First-principles data

Compound; System; Theory; Remark; Result
monoclinic ZrO2(010) slab contacted on both sides by TiN(001), with a surplus of 5.5 O atoms nm⁻²; "Ti atom (bonded to 2 O at 1.95 to 2.23 Å and 4 N at 1.97 to 2.19 Å; 3.1 Å from the defect's centre; in the electrode's outer plane) at Al on N's site (2.0 Å into the monoclinic ZrO2(010) from the electrode's outer plane) in a stack"; LAK ΔSCF on r²SCAN geometries; "atoms' shifts narrowly missed their lab check; one small model of the interface; includes a wider rearrangement of the stack; atoms move off their sites"; core-level Ti 2p binding-energy shift (relative to the same atom without the defect) -0.51 eV
the aqueous equilibrium [Ni(H2O)6]²⁺ + H2P2O7²⁻ ⇌ [Ni(H2P2O7)(H2O)5] + H2O; ligand, in any protonation state: pyrophosphate; r²SCAN-D4/SMD//B3LYP-D4 with 12 explicit outer waters; "the same calculation in ωB97M-V/SMD missed its lab check; the method's mean absolute error on like measurements is 1.9 log units"; log10 of the binding constant at 25 °C 6.0
V_O at the 180° (010) DW in polar o-phase HfO2 (Pca2_1); locally Pbca wall with tetragonal-mode reversal but no polar-layer shift, moving with O going through the metal plane, one q = +2 defect per 53 Å² of wall, located at (0.25, 0.75, 0.25) in the non-polar parent cell, 3-fold O site; LDA on r²SCAN+rVV10 geometries; not checked against measurements; barrier for the same area of wall without the defect 0.840 eV
(2×1) Si(100) with one chlorine atom chemisorbed on each atom of the surface dimers; etch step (*Si)2(*SiCl)Si• + COF2(g) → (*Si)2(*SiCl)SiF + COF(g) (the dangling bond taking F from COF2), in-plane cell area of 1.18 nm²; r²SCAN+rVV10; its k-points omit Γ, so the gap may be too wide; "highest occupied level of the slab (before the step, relative to vacuum) -6.07 eV; lowest unoccupied level of the slab (before the step, relative to vacuum) -4.94 eV"
gas-phase dissociative ionization e⁻ + ZrCl3(OSiMe3) → ZrCl3 + OSiMe3⁺ (rearranged) + 2 e⁻; -; ωB97M-V//ωB97X-D3(BJ); not checked against measurements; thermochemical threshold energy at 0 K 11.71 eV
second transition state in the aqueous cleavage of the Si-O bond of SiF2-O in the ring SiF2O(SiH2O) (a cluster model of strained SiO2) by HF2⁻; "3 further explicit waters, etchant at 1 mol/L, associative path; at this point: 2 H transfers"; B3LYP-D4/C-PCM; -; "Si-O distance (bond to the leaving group) 1.799 Å; magnitude of the imaginary frequency 484 cm-1"
decomposition of surface-bound NHNH to surface-bound NHN and hydrogen adatom on Rh(211); -; rev-vdW-DF2; -; "N-H distance in the transition state (breaking bond) 1.46 Å; magnitude of the transition state's imaginary frequency (rigid slab) 1192 cm-1; net Bader charge on the adsorbate in the transition state -0.54 e; zero-point correction to the forward barrier -0.24 eV"
an adlayer of CN on Al/Ir-terminated IrAl(110); 1.02 nm² cell; optB88-vdW//rev-vdW-DF2; not checked against measurements; "mean formation energy per adsorbate (7.8 per nm², against CH4(g), NH3(g) and H2(g)) 2.27 eV; mean formation energy per adsorbate (11.7 per nm², against CH4(g), NH3(g) and H2(g)) 2.89 eV"